DFT results

* Mg2TiGeO6 (R3), keeping the Mg2SnGeO6 lattice: GGA-PBE average distance from each atom to its closest neighbor 1.946 Å, mean Ti-site bond distance (CN = 6) 2.017 Å
* RbOH (Cmcm), (001) biaxial strain, ε_∥ = +2%, ε_⊥ = 0: GGA-PBE average distance from each atom to its closest neighbor 1.571 Å, shortest Rb–neighbor distance in the first coordination shell 2.764 Å, longest Rb–X distance (X = first-shell neighbor) 3.386 Å
* Ca3Mn2O7 (Cmcm), (001) biaxial strain, ε_∥ = -3.6%, ε_⊥ = 0: GGA-PBEsol average distance from each atom to its closest neighbor 1.925 Å, shortest Mn–neighbor distance in the first coordination shell 1.830 Å, longest Mn–X distance (X = first-shell neighbor) 1.852 Å
* WMoSi4 (C2/m), (001) biaxial strain, ε_∥ = -4.5%, ε_⊥ = 0: GGA-PBEsol average distance from each atom to its closest neighbor 2.505 Å, shortest Mo–neighbor distance in the first coordination shell 2.509 Å, longest Mo–X distance (X = first-shell neighbor) 2.552 Å
* WTiGe2 (Pmm2), -2.25% uniaxial deformation along [001], cell otherwise fixed: r2SCAN meta-GGA average distance from each atom to its closest neighbor 2.643 Å, shortest W–neighbor distance in the first coordination shell 2.636 Å, longest W–X distance (X = first-shell neighbor) 3.128 Å
* HfZr3N4 (R-3m), -2.25% uniaxial deformation along [0001], cell otherwise fixed: GGA-PBEsol average distance from each atom to its closest neighbor 2.243 Å, shortest Hf–neighbor distance in the first coordination shell 2.224 Å, longest Hf–X distance (X = first-shell neighbor) 2.224 Å
* WVTe4, two-dimensional crystal, keeping the WMoTe4 lattice: GGA-PBEsol average distance from each atom to its closest neighbor 2.670 Å, thickness between the outermost atoms 3.661 Å, mean V-site bond distance (CN = 6) 2.669 Å
* HfZrBi2Br2, two-dimensional crystal: GGA-PBE average distance from each atom to its closest neighbor 2.845 Å, thickness between the outermost atoms 4.289 Å, unit cell dimension a 3.390 Å, unit cell dimension b 6.957 Å, mean Bi-site bond distance (CN = 3) 3.039 Å
* RePd9 (P-6m2), keeping the ReRu9 lattice: DFT-LDA average distance from each atom to its closest neighbor 2.615 Å, mean Pd-site bond distance (CN = 12) 2.656 Å
* Al5BN3P3 (Cm), keeping the Ga5BN3P3 lattice: GGA-PBEsol average distance from each atom to its closest neighbor 1.963 Å, average first-shell bond length around the Al site 2.136 Å
* PbZr2CGe2 (I-4m2), keeping the SnZr2CGe2 lattice: GGA-PBEsol average distance from each atom to its closest neighbor 2.415 Å, mean Pb-site bond distance (CN = 4) 2.669 Å
* Pt3NiSi4 (P21/m), sheared by +1.2% between the [100] and [010] axes: GGA-PBEsol average distance from each atom to its closest neighbor 2.363 Å, shortest Ni–neighbor distance in the first coordination shell 2.286 Å, longest Ni–X distance (X = first-shell neighbor) 2.471 Å